Computed values

HgBiOSe (#5); r2SCAN (remark: without LO-TO splitting); ω$_{max}$(Γ): 461 cm^-1
Ca3Fe2PbO9 (P-3m1); r2SCAN (remark: without LO-TO splitting); ω$_{max}$(Γ): 685 cm^-1
AuAgF$_6$ (#148); PBEsol (remark: without LO-TO splitting); ω$_{max}$(Γ): 565 cm^-1
YPdP (#194), biaxial ε$_∥$ = +3%, (0001) plane; PBEsol (remark: without LO-TO splitting); ω$_{max}$(Γ): 276 cm^-1
In$_3$Ga$_2$Al$_2$P$_7$ (#119), lattice parameters set to In$_3$Ga$_2$Al$_2$As$_7$ values; HSE06 (remark: without LO-TO splitting); ω$_{max}$(Γ): 410 cm^-1
Ta$_5$W (#164), P = 16 GPa; EAM (force field) (remark: without LO-TO splitting); ω$_{max}$(Γ): 183 cm^-1
Ta$_2$GeSi$_3$ (#5); PBEsol (remark: without LO-TO splitting); ω$_{max}$(Γ): 397 cm^-1
SrGeNb$_2$O$_8$ (#12), biaxial ε$_∥$ = -3%, (001) plane; HSE06 (remark: without LO-TO splitting); ω$_{max}$(Γ): 945 cm^-1